DFT results

1. HfSn2SiO8 (space group Cmm2): SevenNet-l3i5+D3(BJ) (machine-learned potential) G_VRH 106.5 GPa, E_VRH 274.4 GPa, VRH Poisson's ratio 0.288, longitudinal acoustic velocity (polycrystalline average) 7.129 km s⁻¹, transverse acoustic velocity vT in polycrystalline form 3.887 km s⁻¹, Debye temperature from elastic wave velocities 576.4 K
2. Li2MnF6 (space group P42/mnm): GGA-PBE G_VRH 27.44 GPa, E_VRH 69.27 GPa, elastic stiffness constant C11 80.89 GPa, elastic stiffness constant C12 39.40 GPa, elastic stiffness constant C13 24.10 GPa, elastic stiffness constant C33 100.0 GPa